Crystal	Space group	Case	Theory	Remark	Result	observed
tungsten hemiboride	I4/mcm	(1 0 1) facet, 9.1 Å thick	DFT (PBEsol)	-	calculated energy gap 0.00 eV	bulk W2B (I4/mcm): band gap = 0 eV (a metal, no gap)
InAl3As2Sb2	Pmm2	-	PET-MAD-S 1.6 (machine-learned potential)	-	bulk modulus B 56 GPa	-
Co1 Ni1 Pd2	P-6m2	-	DFT (r2SCAN)	-	DOS near EF (about ±0.4 eV) 1.025 states/eV per atom; spin polarization near EF -72.35 %; maximum local spin moment 2.170 μB	-
Ca1 Mn1 Si1	P4/nmm	(1 0 0) facet, 5.9 Å thick	DFT (LDA)	doubtful: it includes the strain energy of another functional's geometry	surface formation energy 1.38 J/m^2	-
fluorite-type platinum dialuminide	Fm-3m	(1 1 0) facet, 16.8 Å thick	PET-MAD-S 1.6 (machine-learned potential)	-	surface formation energy 1.43 J/m^2	-
Pd3Bi2Se2	C2/m	-	DFT (PBE)	-	DOS near EF (about ±0.4 eV) 0.342 states/eV per atom	-
silicon(IV) oxide	Pna21	(0 1 0) facet, 10.6 Å thick	DFT (PBEsol)	-	surface formation energy 2.02 J/m^2	SiO2 (phase not stated): mean surface energy = 0.287 J/m² (surface free energy in vacuo)
Ta2Nb2AsP3	Pmm2	Si substituting for P (next to 6 Nb), 8.33% Si	DFT (r2SCAN)	-	DOS near EF (about ±0.4 eV) 0.233 states/eV per atom	-
Na3In2CoO6	C2/m	(010) surface, 14.1 Å film	DFT (PBEsol)	-	electron affinity (EA) 3.15 eV	-
C1 Mo3 N3 Ti1	P3m1	neutral Mo-site vacancy (V(Mo)) (site 3 of 3), 32-site supercell, all Δμ = 0 relative to the elemental phases	DFT (PBEsol)	-	defect formation enthalpy ΔHf 2.68 eV	-
alpha-tin(II) oxide	-	-	r²SCAN+D3(BJ)	-	DOS near EF (about ±0.4 eV) 0.033 states/eV per atom	-
Cu2 Mg1 Sn1	P63/mmc	Pb dopant on a Sn site (Pb(Sn)), 1-in-6 replacement	DFT (PBEsol)	-	DOS near EF (about ±0.4 eV) 0.277 states/eV per atom	-
lautite (CuAsS)	Pnma	Se substituting for S, 1 in 8	DFT (r2SCAN)	-	substitutional energy 0.26 eV	-
WMoSe4	Pmma	neutral Se vacancy (next to 1 Mo and 2 W), 24-atom cell, from the pure elements	DFT (LDA)	doubtful: it includes the strain energy of another functional's geometry	defect formation enthalpy ΔHf 3.66 eV	-
trisodium orthovanadate	I-42m	(1 0 0) facet, 12.5 Å thick	DFT (PBEsol)	-	electron affinity (EA) 2.91 eV	-
Pt3 S2 Se4	-	sheet	PW91	doubtful: it includes the strain energy of another functional's geometry	ΔHf -0.38 eV atom⁻¹	-